Simulation summary

Within DFT-PBEsol, PbCd4S5 (space group C2/m) is found to have a calculated smallest direct gap of 1.450 eV.

Within DFT-r2SCAN, Y4Ti3SnO14 (space group R-3m) (strained +3% in shear between [1-100] and [11-20]) is found to have a calculated smallest direct gap of 3.445 eV.

PbAl2ZrO6 (space group P4/mmm) was studied in HSE06@PBE, where its calculated smallest direct gap equals 4.078 eV.

2H-SiC (space group P63mc) (+2.25% shear strain between [1-100] and [0001]) was studied in GW (G₀W₀@PBE), where its calculated smallest direct gap equals 4.987 eV. Measurements on unstrained SiC (3C, F-43m) find a smallest direct gap of 6.0 eV (298 K).